Calculated properties

ωB97X-D3(BJ) run on gas-phase HfI₄···In(CH₃)₃ adduct formed prior to ligand exchange to Hf(CH₃)I₃ and In(CH₃)₂I, 2S+1 = 1 finished: In–I distance (bond formed in the reaction) = 2.81 Å, Mayer bond index of the In-I bond that the reaction creates = 0.53